Simulation summary

Task: estimate the PW91 result for titanium vanadium oxide (TiV3O8) [Immm].
Answer: magnetic moment per atom 0.25 μ_B/atom

Q: What does GGA-PBEsol give for iridium silicide (IrSi2) [Fm-3m] (uniaxial strain ∥ [001]: +2.4%, transverse dimensions constant)?
A: The lowest zone-centre optic mode frequency (negative when imaginary) is 252.2 cm^-1.

Task: estimate the GGA-PBEsol result for rutile GeO2 [P42/mnm] (+2.25% shear strain between [100] and [001]).
Answer: strain energy E_s 2.155 meV atom⁻¹ and shear stress 3.199 GPa

Q: What does r2SCAN+rVV10 give for intermetallic PdAu2CdZn4 [R-3m]?
A: The DOS within ~0.2 eV of E_F is 0.250 states/eV per atom.